formula  space group  case  method  remark  result
(10-17) Ta2Mo2C3 surface  R-3m, #166  slab: large  RPBE  -  E_ads of CO (RPBE) -1.50 eV
(11-2) TaNb5C4 surface  C2/m, #12  -  RPBE  -  E_ads of CO (RPBE) -3.63 eV
(0001) ZrMn6Ge6 surface  P6/mmm, #191  -  RPBE  -  E_ads of CO (RPBE) -1.08 eV; E_ads of COOH (RPBE) -0.06 eV; ΔE_CO* − ΔE_COOH* calculated with RPBE -1.02 eV
(0001) MgRh6Si3Sb surface  P-6m2, #187  -  RPBE  -  E_ads of CO (RPBE) -2.43 eV
(110) Fe8Al surface  I4/mmm, #139  slab: large  RPBE  -  E_ads of CO (RPBE) -1.61 eV
(010) ZrTa5C5 surface  C2/m, #12  -  RPBE  -  E_ads of CO (RPBE) -1.93 eV
(001) Ti3ZnB4 surface  Pmmm, #47  -  RPBE  -  E_ads of CO (RPBE) -3.153 eV
(103) CaPd2P2 surface  I4/mmm, #139  slab: large  RPBE  -  E_ads of CO (RPBE) -0.496 eV
(10-17) Hf2Mo2C3 surface  R-3m, #166  -  RPBE  -  E_ads of CO (RPBE) -1.29 eV
Na6GaAs3  P-1  (001) surface  RPBE  relaxed again to a volume 10% larger than its try's  E_ads of CO (RPBE) -0.23 eV
(0001) Bi3Te4 surface  R-3m, #166  -  RPBE  -  E_ads of CO (RPBE) -0.01 eV; E_ads of COOH (RPBE) 0.28 eV; ΔE_CO* − ΔE_COOH* calculated with RPBE -0.29 eV
(0001) HfNbGaC surface  P-3m1, #164  slab: large  RPBE  -  E_ads of CO (RPBE) -2.36 eV
Pt2Ge  I4/mmm  (101) surface, slab: large  RPBE  -  E_ads of CO (RPBE) -1.16 eV
(121) Cu4Sn surface  I4/m, #87  -  RPBE  -  E_ads of CO (RPBE) -0.44 eV
(110) Heusler Ni2NbGa surface  -  -  RPBE  -  E_ads of CO (RPBE) -1.98 eV
Pt5Se8  F-43m  -  RPBE  −1.54 eV on another face  E_ads of CO (RPBE) -0.71 eV